Computed values

[r²SCAN+rVV10] orthorhombic antipolar Hf0.5Zr0.5O2 (space group No. 61, Pbca) containing gadolinium on 12.5% of its cation sites and charge-balancing oxygen vacancies on 3.12% of its O sites, Hf14Zr14Gd4O62 SQS supercell, one configuration, matched to the polar phase's (111) plane at 0% biaxial strain, own lowest-energy orientation (remark: not checked against measurements): shortest edge of the pseudocubic cell = 5.074 Å, middle edge of the pseudocubic cell = 5.142 Å, longest edge of the pseudocubic cell = 5.248 Å
[DFT-PBEsol] tetragonal (P42/nmc) ZrO2 with Mg on 6.25% of the cation sites and Nb on 12.5% of the cation sites, stress-free, one quasi-random Zr26Nb4Mg2O64 cell (remark: not checked against measurements): shortest edge of the pseudocubic cell = 5.044 Å, middle edge of the pseudocubic cell = 5.056 Å, longest edge of the pseudocubic cell = 5.187 Å